Simulation summary

formula & symmetry & case & theory & remark & surface energy [J/m²] \\
\hline
TaNb9 & P4/mmm & (101) surface, 6.4 Å film & HISS & doubtful: it includes the strain energy of another functional's geometry & 2.69 \\
Ti$_4$FeNi & Cmmm & (010) surface, 14.3 Å thick film & LDA & doubtful: it includes the strain energy of another functional's geometry & 2.58 \\
Sc2In2GaN5 & Immm & (010) surface, 6.8 Å film & BEEF-vdW & doubtful: it includes the strain energy of another functional's geometry & 0.84 \\
FeIrGa & P-62m & (10-10) surface, 16.4 Å thick film & PET-OMat-S (machine-learned potential) & - & 1.72 \\
AuAg & P-3m1 & (10-10) surface, 9.9 Å thick film & PBEsol & doubtful: the cells may differ in a second way, such as a distortion that only some of them made, so their differences needn't come from the stated change & 1.01 \\
CaMg$_5$Y$_4$ & P4/mmm & (110) surface, 10.7 Å thick film & r2SCAN & - & 0.95 \\
ZrTi$_2$V$_2$N$_5$ & I4/mmm & (001) surface, 10.6 Å thick film & PBEsol & - & 1.33 \\
CaRuBN & P4/nmm & (100) surface, 5.4 Å thick film & HSEsol & doubtful: it includes the strain energy of another functional's geometry & 1.81 \\
TaNbWMo & P4mm & (110) surface, 4.5 Å thick film & MACE-MPA-0 (machine-learned potential) & - & 2.63 \\
LaRh$_2$P$_2$ & P4/nmm & (100) surface, 12.5 Å thick film & r2SCAN+SOC & - & 1.01 \\
WRuO4 & Cmmm & (100) surface, 10.2 Å film & SevenNet-l3i5 (machine-learned potential) & - & 1.25 \\
CaP$_4$ & P2$_1$/c & (010) surface, 10.3 Å thick film & BLYP & doubtful: it includes the strain energy of another functional's geometry & 0.62 \\